crystal; space group; case; functional; surface energy [J/m²]
Sc5Rh(101); C2/m; -; r²SCAN; 1.17
NdPd3Se4(111); Pm-3n; -; r²SCAN; 0.72
lithium tetrachlorogallate(010); P21/c; -; r²SCAN; 0.05
Nd2Mo4O15(101); P-1; -; r²SCAN; 0.43
Sc2ZnN(150); Cmcm; -; r²SCAN; 1.29
Li5Sn2(10-14); R-3m; -; r²SCAN+rVV10; 0.78
PbNd2Si2Se8; Cc; (010) surface; r²SCAN+rVV10; 0.43
Mg2Co5B4(120); Pbam; -; r²SCAN; 2.21
chalcopyrite silver aluminium sulfide(102); -; -; r²SCAN; 0.62
Li2CoGa8(001); P4/mmm; without spin polarization; r²SCAN; 0.73
Y7Ru2Te2; Imm2; (010) surface; r²SCAN; 0.77
Mn2AgZn9(110); P4/mmm; -; r²SCAN; 1.19